First-principles data

According to r2SCAN meta-GGA, C5Ge4Si7 in #6 has a formation energy per atom of 0.6 eV atom⁻¹.